First-principles data

1. alpha-Al2O3 [R-3c], Ge on Al's site next to a vacancy of O, in its lowest form at each charge: HSE (remark: not checked against measurements) P_min (q = -1, EF at VBM), lowest principal value of the elastic dipole tensor Pij (P > 0 for expansion) 6.5 eV, second-largest principal value of the elastic dipole tensor Pij at q = -1 with the Fermi level at the valence band edge (positive sign for expansion) 19.0 eV, largest elastic dipole eigenvalue at charge -1, Fermi energy at the valence-band maximum (positive if the lattice expands) 20.2 eV